DFT results

Task: estimate the r2SCAN result for TiPdCuGa in F-43m.
Answer: density 8.431 g/cm³, mean distance to the nearest neighbour 2.640 Å, lattice constant a 6.096 Å and mean distance from the Cu site to its 8 nearest neighbours 2.640 Å

Task: estimate the r2SCAN result for Hf3PbO8 in Immm.
Answer: density 9.318 g/cm³, mean distance to the nearest neighbour 2.092 Å, lattice constant a 6.530 Å, lattice constant b 6.873 Å, lattice constant c 6.914 Å and mean distance from Pb to its 6 nearest neighbours 2.167 Å